- Ba4Ni (Fdd2): optPBE-vdW DOS within ~0.4 eV of EF 1.006 states/eV per atom
- ordered In0.5Al0.5As0.5Sb0.5(11-20) (R3m), 10.8 Å film: GGA-PBEsol calculated VBM–CBM gap 0.55 eV